{"compound": "CuCrZrS4", "space_group": "Imma", "method": "DFT-r2SCAN", "average on-site plus induced spin moment μs per Cr [Bohr magnetons]": 3}
{"compound": "BaCrAsO6", "space_group": "#149", "method": "r2SCAN+U", "average on-site plus induced spin moment μs per Cr [Bohr magnetons]": 1}
{"compound": "NaFeN", "space_group": "#14", "method": "DFT-r2SCAN", "average on-site plus induced spin moment μs per Fe [Bohr magnetons]": 3.1}
{"compound": "Rb2MnCl5", "space_group": "#107", "method": "r2SCAN+U+rVV10", "average on-site plus induced spin moment μs per Mn [Bohr magnetons]": 4}
{"compound": "ordered Hf0.5Ti0.5Zn2", "space_group": "#47", "method": "DFT-r2SCAN", "average on-site plus induced spin moment μs per Ti [Bohr magnetons]": 0.87}
{"compound": "PbFe2Cl8", "space_group": "C2/m", "method": "r2SCAN+U+rVV10", "average on-site plus induced spin moment μs per Fe [Bohr magnetons]": 5}
{"compound": "HfGeVO6", "space_group": "#102", "method": "r2SCAN+U", "average on-site plus induced spin moment μs per V [Bohr magnetons]": 1}
{"compound": "CuNiPdSe4", "space_group": "#74", "method": "DFT-r2SCAN", "average on-site plus induced spin moment μs per Ni [Bohr magnetons]": 0.94}
{"compound": "ZrFeAs2", "space_group": "P4/nmm", "method": "DFT-r2SCAN", "average on-site plus induced spin moment μs per Fe [Bohr magnetons]": 2.69}
{"compound": "cubic SrMnO3", "method": "DFT-r2SCAN", "average on-site plus induced spin moment μs per Mn [Bohr magnetons]": 2.91}
{"compound": "Ca2CuO2Br2", "space_group": "I4/mmm", "method": "DFT-r2SCAN", "average on-site plus induced spin moment μs per Cu [Bohr magnetons]": 0.63}
{"compound": "InCrO3", "space_group": "#148", "method": "r2SCAN+U", "average on-site plus induced spin moment μs per Cr [Bohr magnetons]": 3}